DFT results

Calculations on In3Cu2Co2Sb3(11-20) (P3m1, #156) (4.1 Å thick) with DFT (LDA) yield a work function of 4.5 eV.

Calculations on the (11-20) surface of SnC (R-3m) (7.1 Å film) with r2SCAN+rVV10 yield a work function of 4.1 eV.

Calculations on Ba2Au6ZnGa(10-10) (R-3m, #166) (7.9 Å thick) with hybrid DFT (HSE06) yield a work function of 3.7 eV.

With HISS, we obtain for SrPd2InSi(100) (P4/nmm, #129) (6.5 Å thick) a work function of 3.7 eV.

Calculations on an atomically thin sheet of MoReS2Se2 (Pm, #6) (2 ML) with r2SCAN+rVV10 yield a work function of 4.4 eV.

With DFT (r2SCAN), we obtain for Ti4Ru5Ga(110) (P4/mmm, #123) (6.5 Å thick) a work function of 4.6 eV.

Calculations on WGeAs(010) (C2/m, #12) (4.9 Å thick) with HISS (remark: doubtful) yield a work function of 4.9 eV.

With hybrid DFT (HSE06), we obtain for SrMgNiGa(11-20) (R3m, #160) (8.5 Å thick) a work function of 3.2 eV.